At the DFT (r2SCAN) level, Ca2CoH4 in I4/mmm shows an average volume per atom of 12.6 A^3/atom. At the DFT (r2SCAN) level, Ca2H2O in P-3m1, No. 164 shows an enthalpy of formation of -1.64 eV/atom. At the DFT (PBEsol) level, OsV2W in Fm-3m, No. 225 shows a resistivity anisotropy ρ_max/ρ_min of 1.00, a phonon-limited resistivity along the most conductive direction at 300 K of 15.28 μΩ-cm and a resistivity of a square wire of width 8 nm at 300 K of 30.1 μΩ-cm. According to DFT (r2SCAN), In7Ti in Amm2, No. 38 has a net spin moment of 0.18 Bohr magnetons per atom.